Computed values

triclinic Cu2 Ge1 Se2 Te2 Zn1 in P1, no. 1 by BEEF-vdW => mixing energy relative to Cu2ZnGeTe4 and Cu2ZnGeSe4 in the I-4 structure 9.977 meV per atom